Compound  Symmetry  Case  Theory  Remark  Result
Si₅CGe₄  R3m  -2% [0001] uniaxial strain  MS2  -  D(E) averaged from about 0.2 eV below to about 0.2 eV above EF 0.039 states/eV per atom
potassium manganese hydride KMnH₃  Pm-3m  spin polarisation off  PBEsol  doubtful  D(E) averaged from about 0.4 eV below to about 0.4 eV above EF 1.219 states/eV per atom